AgHfS2 in R3m was studied in WC, where its near-Fermi-level density of states (DOS, window half-width ≈ 0.2 eV) equals 0.411 states/eV per atom and its avg. Fermi velocity vF equals 4.888 10⁵ m/s.